compound; symmetry; system; theory; remark; energy of formation [eV per atom]
niobium tungsten sulfide NbWS₄; -; isolated sheet; GGA-PBE; -; -0.97
Sr2HfTiO6; Pmm2; -; GGA-PBE; doubtful: it includes the strain energy of another functional's geometry; -3.27